Simulation summary

Pt4Ag2Se3S3 (space group P3m1) was studied in B1WC, where its formation energy referenced to the P-3m1 phases of Pt2AgSe3 and Pt2AgS3 equals 8.394 meV atom⁻¹.